Calculated properties

1. Nb8SrO14 [Pbam], P_{i} defect: the study of a defect (r2SCAN, against HSE06's band edges) defect formation energy E_f (E_F at midgap, most favorable chemical potentials) 4.45 eV, midgap interstitial formation energy E_form relative to the elemental phase 3.24 eV
2. La3InO6 [Cmc21], interstitial Al: the study of a defect (r2SCAN, against HSE06's band edges) defect formation energy E_f (E_F at midgap, most favorable chemical potentials) 1.08 eV, midgap interstitial formation energy E_form relative to the elemental phase -3.01 eV
3. PdSi64 [P-43m], Cd_{i} defect: the study of a defect (r2SCAN, against HSE06's band edges) defect formation energy E_f (E_F at midgap, most favorable chemical potentials) 3.31 eV, midgap interstitial formation energy E_form relative to the elemental phase 3.26 eV
4. WY2O6 [P2/c], Cr_{Y} defect: the study of a defect (r2SCAN, against HSE06's band edges) defect formation energy E_f (E_F at midgap, most favorable chemical potentials) 1.16 eV
5. MoS2 [P63/mmc], Si_{S} defect: the study of a defect (r2SCAN+rVV10, against HSE06's band edges) defect formation energy E_f (E_F at midgap, most favorable chemical potentials) 2.48 eV
6. Ag2MgGeSe4 [I-4], In on Ge's site: the study of a defect (r2SCAN+rVV10, against HSE06's band edges) defect formation energy E_f (E_F at midgap, most favorable chemical potentials) 0.63 eV
7. PdSiSe3 [C2/m], interstitial H: the study of a defect (r2SCAN+rVV10, against HSE06's band edges) defect formation energy E_f (E_F at midgap, most favorable chemical potentials) 1.18 eV
8. hexagonal GaN, Co_{Ga} defect: the study of a defect (r2SCAN, against HSE06's band edges) defect formation energy E_f (E_F at midgap, most favorable chemical potentials) 2.47 eV